Calculated properties

Compound	System	Method	Remark	Stable charge across the gap of amorphous InGaZn4O7 [e]
H interstitial near the amorphous Al2O3/amorphous InGaZn4O7 interface	2.2 Å deep in the amorphous InGaZn4O7 measured from interface #1, number of bonds: 1 to O for charge +1 e, 2 to Ga for charge -1 e	HISS	one site in one model; shallow levels aren't counted	1
O vacancy in the vicinity of the a-InGaZn4O7/a-HfO2 interface	1.8 Å from interface 1 in a-HfO2, coordinated by 3 Hf	TASK	one site in one model; shallow levels aren't counted; the defect moves or rebonds away from this site; a lower structure may be missing	2